| Crystal | Symmetry | Theory | Result |
|---|---|---|---|
| Y4Ru3In | P4/mmm | r2SCAN | real dielectric function ε_1(633 nm) -2.7; ε″(633 nm) 13 |
| rhombohedral MgGeTe2 | R-3m, No. 166 | r²SCAN+rVV10 | bulk/shear modulus ratio 1.60; speed of sound (longitudinal) 4.19 km s⁻¹; transverse acoustic velocity 2.45 km s⁻¹; mean sound speed 2.71 km s⁻¹; T_Debye 271 K; minimum lattice thermal conductivity κ_min 0.57 W m-1 K-1 |